{"formula": "Mg₂Pb₅O₁₂", "sg": "No. 12", "xc": "HSE06", "computed bandgap [eV]": 1.81}
{"formula": "Li₂GeMoO₆", "sg": "No. 146", "xc": "HSE06", "computed bandgap [eV]": 3.77}
{"formula": "Pb₂Cs₃F₁₁", "sg": "No. 139", "xc": "DD-RSH-CAM with spin-orbit coupling", "computed bandgap [eV]": 9.19}
{"formula": "PbGeS2", "sg": "P-1", "xc": "HSE06", "computed bandgap [eV]": 1.52}